{"formula": "zirconium tungstate", "sg": "No. 164", "xc": "r²SCAN+D3(BJ)", "remark": "doubtful: it relaxed to a cell whose proportions differ from the given one's by over 8%", "hole mass (harmonic mean over directions) [m_e]": 3.027}